First-principles data

crystal & system & theory & remark & ΔE relative to on-surface N [eV] \\
\hline
subsurface interstitial N under the Rh(111) surface & the most weakly bound atom of an adsorbed layer of 5.3 N atoms/nm² (3 per cell), with the others left on the surface, most stable site up to 2.15 Å deep & r2SCAN+rVV10 on rescaled rev-vdW-DF2 geometries & the same calculation in rev-vdW-DF2 missed its lab check on pure metals; the slab may have a lower magnetic state & 1.32 \\